Calculated properties

Compound; System; Theory; Remark; Result
amorphous In-Ga-Zn oxide (In:Ga:Zn = 5:1:6); O atom (bonded to 1 In and 2 Zn at 1.94 to 2.15 Å), defect-free, quenched sample 7; HSE06 on r²SCAN geometries; "such values missed their lab check; a learned potential made the glass"; quadrupole coupling C_Q of ¹⁷O -3.54 MHz
amorphous-phase In₂O₃; "O atom (bonded to 3 In; 3.32 Å from the defect) at an O vacancy (charge +2; the missing O was bonded to 3 In; nearest metals In at 2.3 Å, In at 2.4 Å, In at 3.3 Å, In at 3.4 Å and In at 4.0 Å)"; r2SCAN meta-GGA; "such values missed their lab check; a learned potential made the glass; includes a lasting rearrangement of the glass"; "quadrupole coupling C_Q of ¹⁷O 5.48 MHz; field-gradient asymmetry η 0.58"